Computed values

With r2SCAN+rVV10, we obtain for a surface N atom (bonded to 3 Ga, and to Mo of the adsorbate; 0.1 Å above the adsorbate-free surface's top heavy atom) beside reacted MoO2Cl2 (split into ClMoO2 (on Ga and N) and Cl (on Ga)) on clean GaN(10-10) slab (coverage 1.01 per nm²) (remark: other products may be lower) a minimum N–Ga bond length of 1.99 Å, a largest bonded N–Ga distance of 2.02 Å and a surface–adsorbate N–Mo bond length of 1.95 Å. Calculations on gaseous BMe2Cl (name: chlorodimethylborane) with B2GP-PLYP-D3(BJ)//ωB97X-D3(BJ) yield a vertical ionization energy of 10.77 eV and an adiabatic ionisation energy of 10.27 eV. With PBEsol ΔSCF on r2SCAN+rVV10 geometries, we obtain for an O atom (bonded to C and Hf; one of 4 alike) of gaseous tetramethoxohafnium (Hf(OMe)4) (isolated molecule) (remark: its lab check passed, but lacked some of these elements) an O 1s binding energy (referenced to the vacuum level, calibrated to one measured line) of 537.01 eV and an O 1s XPS peak shift in binding energy, referenced to O with 2 bonded H neighbours in H2O vapour of -2.89 eV. Calculations on CHNH on Ir(111) with rev-vdW-DF2 yield a minimum bond length from adsorbed-species carbon to surface iridium of 1.99 Å, a minimum bond length from adsorbed-species nitrogen to surface iridium of 2.05 Å, a C-H bond length of the adsorbed species of 1.10 Å, a C-N bond length of the adsorbed species of 1.30 Å and a N-H bond length of the adsorbed species of 1.02 Å. With DD-RSH-CAM, we obtain for zinc incorporated on the hafnium sublattice (Zn_{Hf}) in HfO4Si (space group I41/amd) (remark: this charge state isn't settled) a nearest-neighbour Zn–O distance, charge state +2 of 1.85 Å, a displacement of Zn from the lattice site in charge state +2 of 0.63 Å, a nearest-neighbour Zn–O distance, charge state +1 of 1.87 Å, a displacement of Zn from the lattice site in charge state +1 of 0.42 Å, a nearest-neighbour Zn–O distance, charge state 0 of 2.00 Å and a displacement of Zn from the lattice site in charge state 0 of 0.35 Å. Calculations on the gas-phase dissociation Mo(MeCp)(CO)(NO)⁺ → Mo(CO)(NO)⁺ + MeCp with ωB97M-V//ωB97X-D3(BJ) (remark: not checked against measurements; the double hybrid and the other functionals disagree; spin-contaminated) yield a 0 K dissociation energy of 4.53 eV. With HSE06 (relaxed in HSE06), we obtain for low-density amorphous InGaZnO4 (mass density 5.53 g/cm³) containing an H_i defect (mean over sites) (remark: a learned potential made the glass; probably too shallow; leaves out levels buried in the valence band, so may be too shallow) an occupied H single-particle level referenced to the conduction band edge, charge -1 of -2.11 eV. With CCSD(T)//ωB97X-D3(BJ), we obtain for the gas-phase dissociative electron attachment e⁻ + PH2(NEtMe) → PH(NEtMe) + H⁻ (remark: not checked against measurements) a reaction threshold energy from thermochemistry at 0 K of 2.40 eV. Calculations on lead incorporated on the silicon sublattice (Pb_{Si}) in quartz (O2Si) (space group P3221) (net spin 1 μB at charge -1 and 0 μB at charge -2) with DFT-HSE06 (remark: one vibration describes it poorly; such barriers missed their lab check, and real ones can be far lower) yield a Marcus barrier for hole capture in charge state -2 of 1.35 eV. Calculations on a C atom (bonded to H and 2 C, and to W of the surface; C-C 1.44 to 1.46 Å, C-surface W 2.51 Å) of intact adsorbed pyridine on bare W(110) slab (coverage 0.88 per nm²) with RPBE ΔSCF on r2SCAN+rVV10 geometries (remark: not checked against measurements) yield a core-level C 1s binding-energy shift (relative to C bonded to H and 2 C in gaseous pyridine, 1.39 and 1.39 Å from its heavy neighbours, after adding the adsorbate-free surface's work function) of -1.66 eV. With LAK on r2SCAN geometries, we obtain for an O atom (bonded to 4 In; to 3 In without the defect; 2.72 Å from the defect) at interstitial H (charge -1; as H on metal; nearest metals In at 1.9 Å, In at 1.9 Å, In at 2.5 Å, In at 2.8 Å and Zn at 3.3 Å) in amorphous mixed oxide of indium, gallium and zinc in the atomic proportions 5:1:3 (remark: such values missed their lab check; a learned potential made the glass; usually not the lowest form at this charge) a ¹⁷O NMR quadrupolar coupling parameter C_Q of 3.34 MHz. Calculations on the reaction Si-N + HF → Si-F + H-N of one molecule with one Si-N bond in a-SiCN:H with 39 at.% H (modeled as Si36N22C28H54) (at one 1.77 Å bond picked as typical, with the attacked Si bonded to 1 N and 3 C, and the leaving N to 3 Si at angles of 113° and 119° to the bond) with transition-state theory on r2SCAN+rVV10 (remark: not checked against measurements; the glass is a bond-switching model; may be several orders of magnitude too high; the highest of 2 saddles; no tunnelling or back reaction) yield a log10 of the reaction rate constant k in s⁻¹ at 25 °C, starting from the molecular precursor state beside the bond of -12.3 and a log10(r/s⁻¹) for the per-bond rate r at 25 °C and an equilibrium gas pressure of 1 bar of -12.3. With DFT-r2SCAN, we obtain for an O atom (bonded to 1 In and 2 Ga; 2.83 Å from the defect) at interstitial H (charge -1; as H on metal; nearest metals Ga at 1.8 Å, In at 1.9 Å, In at 2.7 Å, Ga at 2.9 Å and Ga at 3.4 Å) in a-In-Ga-O (cation ratio In:Ga = 1:2) (remark: not checked against measurements; a learned potential made the glass; usually not the lowest form at this charge; without the cell's charged background, about 0.2 eV higher per unit of positive charge; with the core hole its sign may differ) a ΔE_B(O 1s, initial state) with respect to the pristine-film O average of 0.33 eV and an O 1s binding energy shift without final-state effects, relative to the same atom in the absence of the defect of 0.13 eV. Calculations on gaseous HfCp2F2⁻ (doublet, anion of: bis(cyclopentadienyl)difluorohafnium) with ωB97X-D3(BJ) (remark: more diffuse functions might bind the anion more; the ion is at best metastable) yield a min. Hf-C distance (centre to ligand) of 2.445 Å, a longest centre–ligand distance r_max(Hf–C) of 2.538 Å, a hafnium–fluorine distance (centre to ligand) of 2.039 Å, a ∠Cp–Hf–Cp of 134 °, a Cnt–Hf–F angle (Cnt = cyclopentadienyl centroid) of 107 ° and a F-Hf-F bond angle of 85 °. With HSE06 (partly with r2SCAN force constants) + T-matrix and Boltzmann transport, we obtain for germanium incorporated on the arsenic sublattice (Ge_{As}) in zinc-blende AsIn (charge -1, no free-carrier scattering, 1e20 defects/cm³) (remark: the same calculation in r2SCAN missed its lab check on dopants that give free carriers; the defect's scattering is probably a little low; the change in the bonds probably reaches beyond the atoms calculated) a κ_lat at 300 K with the defect modeled as a pure force-constant perturbation of 24.5 W/m·K. Calculations on Au on Si's site next to C on Si's site in diamond cubic Si (space group Fd-3m) (charge -1, spin 1, about C3v symmetry, nucleus: Si with 4 Si at 2.35 to 2.38 Å, 5.51 Å from the atom with the most spin, mean of 3 alike) with PBEsol on HSE06 geometries (remark: the isotropic part lacks core polarization) yield an A_iso(²⁹Si) of -7.34 MHz and a silicon-29 dipolar hyperfine coupling constant (A∥ − A_iso)/2 of -0.45 MHz.